Relaxed structures from a DFT study of Cr on Si's site at the 90° Shockley partial in Si (Fd-3m)

They can include metastable forms and reference structures, such as a clean host or a free molecule. Learned potentials proposed many of the starting structures, and made any amorphous part.

The defect in the dipole's cell (CrSi575, charge -2, net moment 4 μB), relaxed in r2SCAN:
576
Lattice="18.8433 -18.9121 -0.0004 21.0148 18.9121 -0.0003 0 0 15.3992" pbc="T T T"
Si 16.442 -13.001 0.039
Si 23.08 -12.994 0.042
Si 18.658 -12.211 0.034
Si 25.253 -12.159 0.037
Si 11.924 -9.86 0.026
Si 7.477 -6.657 0.046
Si 9.706 -5.789 0.043
Si 30.711 3.355 0.047
Si 30.708 5.776 0.038
Si 32.937 6.65 0.04
Si 26.257 9.058 -0.001
Si 28.496 9.856 0.027
Si 15.146 12.202 0.004
Si 21.752 12.213 0.032
Si 17.329 13.011 0.029
Si 23.968 13 0.043
Si 21.003 -16.154 0.094
Si 16.532 -15.362 0.077
Si 9.699 -3.372 0.064
Si 31.757 -2.858 0.098
Si 5.066 -2.747 0.102
Si 35.331 2.742 0.081
Si 8.653 2.898 0.126
Si 4.337 3.566 0.097
Si 17.219 15.363 0.072
Si 23.868 15.36 0.083
Si 19.4 16.164 0.082
Si 37.892 -0.396 0.153
Si 2.479 0.401 0.182
Si 35.606 0.379 0.177
Si 4.738 -0.391 0.253
Si 31.29 -0.582 0.501
Si 9.099 0.62 0.528
Si 11.369 0.627 1.425
Si 29.043 -0.611 1.489
Si 15.755 -0.399 1.694
Si 26.419 -3.589 1.823
Si 13.151 -3.477 1.822
Si 19.888 -3.544 1.836
Si 28.632 -2.899 1.804
Si 15.449 -2.743 1.821
Si 22.119 -2.736 1.833
Si 22.38 -0.385 1.789
Si 18.017 0.394 1.761
Si 24.62 0.412 1.757
Si 18.297 2.743 1.818
Si 24.963 2.754 1.84
Si 11.784 2.91 1.783
Si 14 3.596 1.803
Si 20.531 3.55 1.833
Si 14.058 5.936 1.842
Si 15.286 -9.846 1.925
Si 21.939 -9.847 1.918
Si 28.519 -9.798 1.869
Si 17.516 -9.06 1.915
Si 24.135 -9.039 1.91
Si 30.732 -6.787 1.865
Si 17.55 -6.697 1.877
Si 24.154 -6.695 1.873
Si 13.082 -5.857 1.876
Si 19.78 -5.903 1.872
Si 26.36 -5.926 1.853
Si 27.259 3.498 1.852
Si 20.638 5.909 1.868
Si 27.333 5.873 1.893
Si 16.262 6.711 1.86
Si 22.87 6.701 1.879
Si 9.688 6.798 1.862
Si 16.277 9.059 1.893
Si 22.901 9.064 1.915
Si 11.903 9.81 1.868
Si 25.132 9.849 1.929
Si 18.477 9.857 1.911
Si 18.433 12.212 1.947
Si 17.682 -16.148 2.007
Si 19.882 -15.355 2.009
Si 13.082 -13.026 1.97
Si 19.778 -12.999 1.965
Si 15.308 -12.217 1.959
Si 21.977 -12.202 1.96
Si 10.812 -9.029 1.952
Si 10.827 -6.624 1.955
Si 32.909 -5.971 1.952
Si 6.32 -5.885 1.976
Si 32.839 -3.639 2.006
Si 6.248 -3.513 2.013
Si 34.974 -2.758 2.015
Si 8.469 -2.648 2.024
Si 31.944 2.65 2.012
Si 5.441 2.768 2.032
Si 34.166 3.513 2
Si 7.57 3.66 2.039
Si 7.508 5.992 1.968
Si 29.594 6.625 1.953
Si 29.609 9.03 1.954
Si 25.108 12.22 1.962
Si 20.633 13.006 1.96
Si 20.524 15.362 1.999
Si 22.724 16.152 2.013
Si 1.393 -0.4 2.09
Si 38.988 0.402 2.071
Si 34.598 -0.412 2.167
Si 5.813 0.422 2.199
Si 8.092 -0.31 2.385
Si 32.314 0.312 2.361
Si 12.384 -0.305 3.421
Si 28.041 0.311 3.482
Si 25.745 -0.394 3.629
Si 14.679 0.405 3.595
Si 29.64 -3.745 3.748
Si 25.414 -2.738 3.739
Si 12.028 -2.647 3.739
Si 19.078 -0.401 3.704
Si 21.324 0.412 3.719
Si 15.008 2.749 3.721
Si 17.23 3.542 3.746
Si 10.779 3.757 3.735
Si 18.632 -9.845 3.845
Si 25.222 -9.824 3.84
Si 14.163 -9.052 3.846
Si 20.846 -9.049 3.838
Si 27.419 -9.049 3.796
Si 14.194 -6.672 3.807
Si 20.876 -6.691 3.801
Si 27.419 -6.729 3.781
Si 29.638 -6.05 3.78
Si 16.445 -5.905 3.797
Si 23.09 -5.886 3.794
Si 16.547 -3.543 3.754
Si 23.192 -3.529 3.759
Si 18.804 -2.751 3.758
Si 28.393 2.658 3.758
Si 21.612 2.762 3.761
Si 23.869 3.554 3.77
Si 17.329 5.9 3.783
Si 23.973 5.915 3.805
Si 10.783 6.062 3.775
Si 13.003 6.74 3.774
Si 19.545 6.7 3.796
Si 26.225 6.685 3.821
Si 13.002 9.06 3.794
Si 19.572 9.058 3.831
Si 15.199 9.838 3.829
Si 21.788 9.852 3.844
Si 21.005 -16.153 3.94
Si 16.548 -15.353 3.928
Si 16.45 -12.994 3.889
Si 23.081 -12.993 3.891
Si 18.665 -12.205 3.884
Si 25.254 -12.158 3.886
Si 11.926 -9.854 3.877
Si 7.476 -6.655 3.896
Si 9.706 -5.788 3.893
Si 9.699 -3.371 3.914
Si 5.067 -2.748 3.949
Si 35.351 2.754 3.936
Si 30.725 3.38 3.905
Si 4.338 3.567 3.945
Si 30.714 5.795 3.89
Si 32.944 6.66 3.892
Si 26.256 9.063 3.853
Si 28.495 9.859 3.878
Si 15.164 12.172 3.869
Si 21.752 12.212 3.879
Si 17.339 13.002 3.881
Si 23.968 13 3.891
Si 17.236 15.354 3.928
Si 23.869 15.36 3.93
Si 19.414 16.161 3.935
Si 31.771 -2.887 3.956
Si 37.942 -0.393 4.015
Si 2.483 0.402 4.017
Si 8.652 2.897 3.977
Si 4.74 -0.391 4.094
Si 35.683 0.397 4.062
Si 31.326 -0.61 4.354
Si 9.097 0.618 4.379
Si 29.078 -0.61 5.332
Si 11.367 0.626 5.276
Si 15.75 -0.398 5.55
Si 22.426 -0.384 5.628
Si 18.008 0.397 5.62
Si 24.694 0.404 5.586
Si 11.783 2.909 5.635
Si 28.519 -9.797 5.718
Si 30.734 -6.783 5.716
Si 17.554 -6.694 5.727
Si 24.16 -6.689 5.723
Si 13.082 -5.856 5.727
Si 19.785 -5.9 5.722
Si 26.367 -5.919 5.702
Si 26.431 -3.579 5.669
Si 13.149 -3.476 5.673
Si 19.896 -3.54 5.686
Si 28.648 -2.895 5.654
Si 15.447 -2.742 5.673
Si 22.13 -2.732 5.681
Si 18.293 2.746 5.671
Si 24.98 2.752 5.685
Si 27.278 3.484 5.693
Si 13.999 3.596 5.655
Si 20.528 3.553 5.689
Si 14.057 5.936 5.696
Si 20.636 5.911 5.721
Si 27.341 5.864 5.738
Si 16.264 6.706 5.715
Si 22.868 6.703 5.734
Si 9.687 6.799 5.712
Si 11.903 9.812 5.718
Si 13.088 -13.02 5.822
Si 19.785 -12.993 5.815
Si 15.314 -12.212 5.81
Si 21.982 -12.197 5.81
Si 15.29 -9.842 5.775
Si 21.944 -9.842 5.768
Si 17.52 -9.056 5.766
Si 10.813 -9.026 5.804
Si 24.139 -9.034 5.76
Si 10.826 -6.622 5.806
Si 32.917 -5.982 5.802
Si 6.318 -5.884 5.827
Si 7.508 5.992 5.818
Si 29.597 6.631 5.805
Si 29.609 9.035 5.804
Si 16.281 9.05 5.752
Si 22.9 9.066 5.768
Si 18.48 9.852 5.761
Si 25.131 9.852 5.782
Si 18.441 12.205 5.799
Si 25.105 12.222 5.814
Si 20.639 13.002 5.81
Si 17.696 -16.142 5.859
Si 19.892 -15.349 5.859
Si 32.858 -3.653 5.864
Si 6.245 -3.511 5.863
Si 34.988 -2.762 5.865
Si 8.467 -2.648 5.875
Si 1.426 -0.398 5.937
Si 39.042 0.412 5.92
Si 31.958 2.654 5.859
Si 5.438 2.769 5.882
Si 34.179 3.52 5.852
Si 7.568 3.66 5.888
Si 20.535 15.357 5.851
Si 22.732 16.152 5.862
Si 34.632 -0.411 6.015
Si 5.803 0.421 6.049
Si 8.086 -0.31 6.236
Si 32.351 0.315 6.19
Si 12.38 -0.306 7.273
Si 28.097 0.317 7.361
Si 14.673 0.404 7.447
Si 19.097 -0.399 7.548
Si 25.79 -0.393 7.487
Si 27.421 -9.045 7.646
Si 27.425 -6.724 7.63
Si 29.644 -6.042 7.632
Si 16.448 -5.903 7.646
Si 23.096 -5.881 7.644
Si 29.657 -3.735 7.601
Si 16.552 -3.541 7.604
Si 23.203 -3.524 7.607
Si 18.81 -2.749 7.606
Si 25.427 -2.733 7.589
Si 12.026 -2.648 7.59
Si 21.356 0.409 7.562
Si 15.006 2.748 7.572
Si 28.413 2.665 7.609
Si 21.621 2.76 7.609
Si 17.227 3.541 7.599
Si 23.882 3.545 7.618
Si 10.778 3.758 7.585
Si 17.328 5.899 7.637
Si 10.782 6.064 7.626
Si 13.001 6.746 7.626
Si 19.544 6.701 7.649
Si 12.999 9.069 7.648
Si 16.456 -12.989 7.74
Si 23.081 -12.991 7.743
Si 18.67 -12.201 7.735
Si 25.255 -12.156 7.737
Si 11.928 -9.852 7.727
Si 18.636 -9.841 7.696
Si 25.224 -9.822 7.69
Si 14.165 -9.05 7.696
Si 20.85 -9.046 7.688
Si 7.475 -6.654 7.747
Si 14.195 -6.67 7.657
Si 20.881 -6.687 7.651
Si 9.705 -5.788 7.743
Si 30.721 5.795 7.737
Si 23.978 5.909 7.654
Si 26.23 6.675 7.668
Si 32.949 6.663 7.743
Si 19.572 9.06 7.685
Si 26.257 9.057 7.701
Si 15.198 9.841 7.682
Si 21.787 9.854 7.697
Si 28.494 9.86 7.728
Si 15.165 12.175 7.729
Si 21.752 12.214 7.734
Si 17.343 12.997 7.729
Si 23.968 13.002 7.744
Si 21.005 -16.152 7.795
Si 16.557 -15.348 7.778
Si 9.697 -3.371 7.764
Si 31.795 -2.891 7.805
Si 5.067 -2.747 7.802
Si 37.986 -0.391 7.845
Si 35.365 2.757 7.785
Si 8.651 2.898 7.827
Si 30.742 3.384 7.756
Si 4.339 3.568 7.797
Si 17.246 15.346 7.778
Si 23.869 15.362 7.784
Si 19.422 16.159 7.782
Si 2.479 0.402 7.882
Si 35.753 0.408 7.883
Si 4.738 -0.39 7.953
Si 31.42 -0.603 8.196
Si 9.093 0.619 8.229
Si 11.364 0.626 9.126
Si 29.177 -0.617 9.206
Si 15.753 -0.399 9.395
Si 24.726 0.395 9.447
Si 26.444 -3.576 9.516
Si 13.15 -3.477 9.523
Si 19.901 -3.539 9.534
Si 28.662 -2.889 9.511
Si 15.448 -2.743 9.521
Si 22.138 -2.731 9.53
Si 22.446 -0.385 9.482
Si 18.014 0.395 9.461
Si 18.297 2.744 9.519
Si 24.99 2.745 9.538
Si 11.781 2.909 9.484
Si 27.288 3.475 9.545
Si 13.997 3.596 9.504
Si 20.531 3.552 9.534
Si 14.057 5.936 9.544
Si 15.292 -9.841 9.625
Si 21.944 -9.842 9.618
Si 28.52 -9.791 9.57
Si 17.522 -9.055 9.615
Si 24.14 -9.032 9.61
Si 30.731 -6.764 9.577
Si 17.556 -6.692 9.576
Si 24.165 -6.687 9.572
Si 13.083 -5.856 9.577
Si 19.787 -5.898 9.57
Si 26.371 -5.915 9.551
Si 20.638 5.91 9.569
Si 27.345 5.858 9.588
Si 16.262 6.708 9.566
Si 22.87 6.702 9.581
Si 9.688 6.803 9.562
Si 16.279 9.054 9.605
Si 22.901 9.065 9.617
Si 11.9 9.828 9.572
Si 18.478 9.856 9.614
Si 25.132 9.85 9.629
Si 17.688 -16.145 9.714
Si 19.886 -15.352 9.712
Si 13.094 -13.023 9.671
Si 19.782 -12.995 9.667
Si 15.316 -12.211 9.659
Si 21.98 -12.198 9.661
Si 10.813 -9.027 9.654
Si 10.827 -6.623 9.656
Si 32.914 -5.962 9.657
Si 6.319 -5.884 9.678
Si 32.838 -3.633 9.744
Si 6.245 -3.512 9.715
Si 34.986 -2.769 9.702
Si 8.467 -2.647 9.726
Si 31.981 2.616 9.688
Si 5.439 2.77 9.733
Si 34.18 3.517 9.699
Si 7.569 3.662 9.739
Si 7.509 5.995 9.668
Si 29.599 6.632 9.651
Si 29.609 9.034 9.652
Si 18.436 12.21 9.655
Si 25.107 12.221 9.663
Si 20.635 13.005 9.664
Si 20.53 15.362 9.707
Si 22.728 16.154 9.717
Si 1.406 -0.398 9.802
Si 34.724 -0.409 9.811
Si 39.01 0.406 9.794
Si 5.806 0.422 9.903
Si 32.501 0.286 10.016
Si 8.087 -0.309 10.088
Si 12.383 -0.306 11.121
Si 25.836 -0.419 11.343
Si 28.162 0.291 11.264
Si 14.677 0.404 11.294
Si 25.438 -2.753 11.446
Si 12.027 -2.648 11.439
Si 19.092 -0.401 11.392
Si 21.345 0.409 11.397
Si 15.007 2.748 11.42
Si 17.229 3.541 11.446
Si 10.778 3.759 11.435
Si 18.632 -9.846 11.545
Si 25.227 -9.816 11.54
Si 14.164 -9.052 11.545
Si 20.846 -9.05 11.538
Si 27.424 -9.031 11.495
Si 14.196 -6.672 11.506
Si 20.88 -6.69 11.499
Si 27.431 -6.707 11.482
Si 29.643 -5.99 11.487
Si 16.447 -5.905 11.495
Si 23.094 -5.885 11.493
Si 29.687 -3.669 11.472
Si 16.552 -3.543 11.452
Si 23.206 -3.527 11.456
Si 18.81 -2.75 11.453
Si 28.424 2.655 11.463
Si 21.621 2.759 11.455
Si 23.88 3.547 11.462
Si 17.33 5.898 11.486
Si 23.978 5.91 11.5
Si 10.782 6.065 11.475
Si 13.001 6.745 11.473
Si 19.545 6.701 11.498
Si 26.23 6.677 11.514
Si 13 9.066 11.493
Si 19.572 9.06 11.535
Si 26.258 9.058 11.55
Si 15.194 9.849 11.534
Si 21.788 9.853 11.545
Si 21.004 -16.152 11.645
Si 16.54 -15.358 11.631
Si 16.447 -12.998 11.591
Si 23.083 -12.99 11.592
Si 18.662 -12.207 11.586
Si 25.256 -12.152 11.586
Si 11.928 -9.855 11.576
Si 7.476 -6.656 11.597
Si 9.706 -5.788 11.593
Si 9.698 -3.372 11.614
Si 31.773 -2.66 11.597
Si 35.344 2.741 11.64
Si 30.748 3.378 11.581
Si 4.339 3.569 11.647
Si 30.721 5.793 11.579
Si 32.947 6.66 11.589
Si 28.496 9.857 11.578
Si 15.155 12.185 11.58
Si 21.752 12.214 11.583
Si 17.334 13.007 11.584
Si 23.968 13.001 11.593
Si 17.229 15.359 11.631
Si 23.868 15.361 11.635
Si 19.408 16.162 11.638
Si 5.066 -2.747 11.653
Si 37.933 -0.393 11.73
Si 2.477 0.402 11.734
Si 8.652 2.898 11.677
Si 4.737 -0.391 11.803
Cr 30.9 -0.341 11.754
Si 35.669 0.384 11.782
Si 9.096 0.619 12.078
Si 11.367 0.627 12.975
Si 15.754 -0.399 13.243
Si 29.005 -0.592 13.298
Si 22.429 -0.387 13.311
Si 18.013 0.395 13.308
Si 24.698 0.399 13.265
Si 11.783 2.91 13.333
Si 28.519 -9.791 13.417
Si 30.727 -6.772 13.408
Si 17.552 -6.698 13.425
Si 24.149 -6.703 13.424
Si 13.083 -5.857 13.426
Si 19.784 -5.903 13.419
Si 26.351 -5.937 13.407
Si 26.42 -3.608 13.385
Si 13.151 -3.477 13.372
Si 19.897 -3.543 13.381
Si 28.613 -2.884 13.38
Si 15.449 -2.743 13.37
Si 22.133 -2.734 13.375
Si 18.297 2.744 13.368
Si 24.985 2.746 13.379
Si 27.28 3.483 13.387
Si 13.999 3.596 13.353
Si 20.531 3.551 13.382
Si 14.058 5.936 13.393
Si 20.638 5.91 13.418
Si 27.342 5.862 13.434
Si 16.263 6.708 13.415
Si 22.87 6.702 13.428
Si 9.687 6.803 13.411
Si 11.901 9.822 13.414
Si 13.071 -13.047 13.519
Si 19.779 -12.999 13.516
Si 15.299 -12.227 13.509
Si 21.976 -12.204 13.511
Si 15.283 -9.853 13.474
Si 21.937 -9.851 13.468
Si 17.514 -9.063 13.465
Si 10.812 -9.029 13.502
Si 24.131 -9.044 13.46
Si 10.827 -6.624 13.505
Si 6.319 -5.885 13.527
Si 32.887 -5.916 13.486
Si 32.798 -3.566 13.508
Si 31.911 2.594 13.544
Si 34.137 3.484 13.547
Si 7.508 5.994 13.517
Si 29.6 6.622 13.499
Si 29.611 9.027 13.502
Si 16.278 9.054 13.452
Si 22.901 9.065 13.465
Si 18.477 9.858 13.463
Si 25.133 9.85 13.478
Si 18.434 12.213 13.502
Si 25.107 12.221 13.512
Si 20.634 13.005 13.513
Si 17.684 -16.148 13.563
Si 19.882 -15.355 13.561
Si 6.246 -3.512 13.564
Si 34.956 -2.749 13.556
Si 8.468 -2.648 13.575
Si 39.007 0.405 13.645
Si 5.44 2.769 13.582
Si 7.569 3.662 13.588
Si 20.525 15.361 13.555
Si 22.725 16.152 13.566
Si 1.403 -0.4 13.652
Si 34.478 -0.421 13.676
Si 32.1 0.207 13.781
Si 5.807 0.422 13.752
Si 8.089 -0.309 13.937
Si 12.385 -0.306 14.97
Si 27.905 0.338 15.121
Si 14.679 0.404 15.143
Si 19.092 -0.401 15.239
Si 25.666 -0.399 15.224
Si 21.346 0.409 15.244
Si 27.418 -9.05 15.347
Si 27.417 -6.732 15.332
Si 29.636 -6.052 15.332
Si 16.446 -5.906 15.344
Si 23.083 -5.891 15.344
Si 29.637 -3.749 15.303
Si 16.551 -3.544 15.301
Si 23.183 -3.535 15.311
Si 18.809 -2.752 15.302
Si 25.4 -2.75 15.294
Si 12.028 -2.648 15.288
Si 15.008 2.748 15.27
Si 28.368 2.665 15.326
Si 21.619 2.759 15.303
Si 17.23 3.539 15.295
Si 23.877 3.548 15.308
Si 10.78 3.76 15.284
Si 17.33 5.897 15.334
Si 23.977 5.91 15.349
Si 10.783 6.066 15.323
Si 13.002 6.746 15.321
Si 19.545 6.701 15.346
Si 12.999 9.068 15.339
Si 18.628 -9.85 15.395
Si 25.22 -9.826 15.389
Si 14.16 -9.056 15.394
Si 20.842 -9.054 15.387
Si 14.193 -6.675 15.355
Si 20.871 -6.695 15.351
Si 26.229 6.678 15.363
Si 19.572 9.06 15.382
Si 15.19 9.86 15.372
Si 21.788 9.853 15.394
